We ran vdW-DF-cx on L12 Ni₃Fe (Pm3̄m) and found that its N(E) within ~0.4 eV of EF is 0.853 states/eV per atom, its spin polarization near the Fermi level is -58.89 % and its largest local spin magnetic moment μ_spin is 2.749 Bohr magnetons. When Ni3Fe (Pm-3m) is measured, the ordered moment is 3.1 μB (single crystal, for Fe, 300 K, atomically ordered, neutron scattering).